Calculated properties

Calculations on Ti4GeSi3 (P21/m) with DFT-r2SCAN yield an atomic volume of 15.0 A^3/atom.
With TASK, we obtain for Li<sub>6</sub>Ca<sub>2</sub>SnS<sub>6</sub> (R-3) a calculated TASK band gap indirectness (E<sub>dir</sub> − E<sub>g</sub>) of 0.09 eV.
Calculations on Mg<sub>2</sub>GeO<sub>4</sub> (I-42d) with fully quasi-harmonic phonons in HSE06 (with r²SCAN's k-mesh correction) yield a mean linear thermal expansivity at room temperature from fully quasi-harmonic HSE06 phonons of 2.0 ppm/K.
Calculations on CuCo<sub>3</sub>O<sub>6</sub> (C2/m) with DFT-r2SCAN yield an E<sub>form</sub> of -1.07 eV per atom.
Calculations on GdTiMoO<sub>6</sub> (P2<sub>1</sub>2<sub>1</sub>2<sub>1</sub>) with r²SCAN+U (remark: without LO-TO splitting) yield a highest phonon wavenumber at q = 0 (without LO–TO splitting) of 829 cm-1.
With optB88-vdW, we obtain for AlSbTeS2 (Cmc21) a magnetic moment per atom of 0.00 Bohr magnetons per atom.
Calculations on YTa<sub>7</sub>O<sub>19</sub> (P-6c2) (temperature: 300) with DFT-r2SCAN yield a 4ph scattering rate Γ<sub>4ph</sub> normalised by the total rate for heat-carrying modes at room temperature (BTE with r2SCAN force constants) of 18.8 % and a κ-weighted median phonon MFP (r2SCAN, BTE, 300 K) of 11.9 nm.
With DFT-r2SCAN, we obtain for the (100) surface of HfW2O8 (C2/c) an ionization potential of 9.31 eV.
Calculations on Ag<sub>2</sub>HgSiTe<sub>4</sub> (I-4) with DFT-r2SCAN yield an E<sub>form</sub> of -0.14 eV per atom.
With Boltzmann equation in r²SCAN+U, we obtain for Zn2W3O8 (P63mc) (temperature: 300, grain: 50) an average lattice thermal conductivity at room temperature from the Boltzmann transport equation with r2SCAN+U of 11.74 W/m·K, a smallest principal value of the lattice thermal conductivity tensor at room temperature from the Boltzmann transport equation with r²SCAN+U of 6.86 W/m·K, a ratio of κ<sub>ph</sub> along the most conductive direction to that along the least conductive (300 K, Boltzmann equation, r²SCAN+U) of 2.07, a mean fractional linewidth ⟨Γ/ω⟩ at room temperature from the r2SCAN+U phonon Boltzmann equation of 1.09 %, a coherence fraction κ<sub>C</sub>/κ<sub>L</sub> at room temperature (r2SCAN+U, BTE) of 1.98 % and an average lattice thermal conductivity at room temperature for a grain size of 50 nm (r2SCAN+U) of 4.6 W/m·K.
With DFT-r2SCAN, we obtain for Mg<sub>2</sub>HgSe<sub>3</sub> (P3m1) a bulk modulus B<sub>0</sub> of 50 GPa.
Calculations on ZnInPS (R3m) with DFT-r2SCAN yield an atomic volume of 22.9 A^3/atom.
With DFT-r2SCAN, we obtain for HfZrN<sub>2</sub> (R-3m) an E<sub>form</sub> of -1.94 eV per atom.
Calculations on RbZnIn<sub>2</sub>P<sub>3</sub> (P4<sub>2</sub>/mmc) (temperature: 300) with Boltzmann equation in the hybrid HSE06 yield an orientationally averaged κ<sub>ph</sub> at room temperature from the BTE with HSE06 force constants of 1.11 W/m·K, a smallest eigenvalue of κ<sub>lat</sub> (HSE06, phonon BTE, T = 300 K) of 1.06 W/m·K, a max/min LTC anisotropy at room temperature (DFT-HSE06 + BTE) of 1.14, a HSE06 average phonon linewidth-to-frequency ratio at room temperature of 6.1 % and a relative weight of the Wigner coherence term in κ<sub>lat</sub> at room temperature (BTE with the HSE06 hybrid functional) of 15.95 %.
With r²SCAN+U, we obtain for CrTiTaO<sub>6</sub> (P4<sub>2</sub>nm) an E<sub>form</sub> of -3.02 eV per atom.
Calculations on Sc<sub>2</sub>GeS<sub>5</sub> (P-1) with DFT-r2SCAN yield an atomic volume of 21.8 A^3/atom.